* NO/RuAl(110) with mixed Al/Ru termination: detailed balance with unit sticking on r²SCAN+rVV10//rev-vdW-DF2 (remark: the same calculation in rev-vdW-DF2 missed its lab check on binding energies; the slab's lower magnetic state isn't used) log10 of the desorption rate constant in s⁻¹ (200 °C) -13.7, log10 of the desorption rate constant in s⁻¹ (300 °C) -8.6, log10 of the desorption rate constant in s⁻¹ (400 °C) -5.0
* CH3N(CH3)CH2CHCH2 on Al/Cu-terminated θ-CuAl2(101): detailed balance with unit sticking on r²SCAN+rVV10//rev-vdW-DF2 (remark: the same calculation in rev-vdW-DF2 missed its lab check on binding energies) log10 of the desorption rate constant in s⁻¹ (200 °C) -0.4, log10 of the desorption rate constant in s⁻¹ (300 °C) 2.9, log10 of the desorption rate constant in s⁻¹ (400 °C) 5.3
* adsorbed CH3NCH2 on Al-terminated NiAl(100): detailed balance with unit sticking on r²SCAN+rVV10//rev-vdW-DF2 (remark: the same calculation in rev-vdW-DF2 missed its lab check on binding energies) log10 of the desorption rate constant in s⁻¹ (200 °C) -12.3, log10 of the desorption rate constant in s⁻¹ (300 °C) -7.0, log10 of the desorption rate constant in s⁻¹ (400 °C) -3.4
* CH2CHNH2 adsorbed on Al-terminated Ni2Al3(10-11): detailed balance with unit sticking on RPBE//rev-vdW-DF2 (remark: the same calculation in rev-vdW-DF2 missed its lab check on binding energies) log10 of the desorption rate constant in s⁻¹ (200 °C) 2.7, log10 of the desorption rate constant in s⁻¹ (300 °C) 5.4, log10 of the desorption rate constant in s⁻¹ (400 °C) 7.3
* Al(N(CH3)2)I2/Al-terminated D0₂₃-ZrAl3(110): detailed balance with unit sticking on RPBE//rev-vdW-DF2 (remark: the same calculation in rev-vdW-DF2 missed its lab check on binding energies; some starts fell apart, so it may be short-lived) log10 of the desorption rate constant in s⁻¹ (200 °C) 3.4, log10 of the desorption rate constant in s⁻¹ (300 °C) 6.0, log10 of the desorption rate constant in s⁻¹ (400 °C) 7.9